DFT (PBE) gives a neutral Si vacancy (next to 4 Co) in Co2NiSi6 (P-3m1) (36-atom cell, from the pure elements) a formation energy of 2.32 eV.

WC predicts that the neutral bismuth vacancy (V_Bi) in YPtBi (F-43m) (24-atom cell) has a computed E_LUMO − E_HOMO of 0.000 eV.

r2SCAN+rVV10 gives a neutral cesium self-interstitial (Cs_i) in CsInMoWO8 (P3m1) (36-atom cell) a net spin magnetisation per cell of 1 μB and a maximum local spin moment of 0.131 μB.

DFT-LDA predicts that a nanosheet of Pb3SnI8 (P2/m) (1 layer) (remark: doubtful: it includes the strain energy of another functional's geometry) has a heat of formation of -0.87 eV atom⁻¹.

RPBE predicts that TaW (Cmmm) has an average DOS within approximately ±0.2 eV of the Fermi level of 0.763 states/eV per atom and an average band velocity magnitude at EF of 6.271 10⁵ m/s.

DFT (PBEsol) gives the (100) surface of monoclinic AlNbO4 (C2/m) (5.8 Å film) an ionization potential (IP) of 7.58 eV.

DFT (PBE) predicts that NaAlGe (P4/nmm) has an average DOS within approximately ±0.2 eV of the Fermi level of 0.147 states/eV per atom.

r2SCAN+rVV10 gives the (110) surface of rock-salt PbSe (Fm-3m) (8.8 Å film) an ionization potential (IP) of 4.77 eV.